We ran r2SCAN + SOC on GaGeSb in #164 (remark: The undoped crystal's own electrons and holes change the coefficient by 10 μV/K or more up to 10²⁰ per cm³ at 300 K, up to 10²⁰ at 600 K and up to 10²⁰ at 900 K, and the second set's often at heavier doping and lower temperature too. Those values hang on the overlap, and on giving electrons and holes the same relaxation time. r2SCAN can close a real gap. HSE06 gives these bands no gap) and found that its undoped thermopower at 300 K with ∇T along a is -14 uV/K, its undoped thermopower at 600 K with ∇T along a is -21 uV/K, its undoped thermopower at 900 K with ∇T along a is -23 uV/K, its Seebeck coefficient along c at zero doping and T = 300 K is 62 uV/K, its Seebeck coefficient along c at zero doping and T = 600 K is 101 uV/K and its Seebeck coefficient along c at zero doping and T = 900 K is 114 uV/K. We ran r²SCAN on CuSnTi in #186 and found that its average on-site force constant of Ti is 110 N/m, its average on-site force constant of Cu is 97 N/m and its average on-site force constant of Sn is 163 N/m. When BiAlSe3 in Ama2 is calculated with r²SCAN (remark: signs depend on the cell's orientation), the frequency-doubling coefficient d32 is 19.6 pm/V, the frequency-doubling coefficient d33 is -16.5 pm/V and the frequency-doubling coefficient d31 is 4.11 pm/V. We ran r2SCAN + SOC on NaCu3Te2 in R-3m (remark: The undoped crystal's own electrons and holes change the coefficient by 10 μV/K or more up to 10¹⁸ per cm³ at 600 K and up to 10¹⁹ at 900 K, and the second set's often at heavier doping and lower temperature too. Those values, of which some even have their sign reversed, hang on the gap, and on giving electrons and holes the same relaxation time. r2SCAN usually makes a gap too narrow. HSE06 gives these bands a gap of 0.79 eV) and found that its σa/τ (undoped, 300 K) is 0.00042 ×10¹⁸ per Ω m s, its σa/τ (undoped, 600 K) is 0.057 ×10¹⁸ per Ω m s, its σa/τ (undoped, 900 K) is 0.38 ×10¹⁸ per Ω m s, its intrinsic c-axis conductivity per unit relaxation time (σc/τ) at T = 300 K is 0.00029 ×10¹⁸ per Ω m s, its intrinsic c-axis conductivity per unit relaxation time (σc/τ) at T = 600 K is 0.049 ×10¹⁸ per Ω m s and its intrinsic c-axis conductivity per unit relaxation time (σc/τ) at T = 900 K is 0.37 ×10¹⁸ per Ω m s.